Simulation summary

Crystal & Symmetry & Functional & Remark & Enthalpy of mixing ΔH_mix from the R3m end members ZnO and MgO [meV/atom] \\
\hline
Zn3Mg5O8 & No. 6 & HSE06 hybrid DFT & doubtful: it includes the strain energy of another functional's geometry & -7.885 \\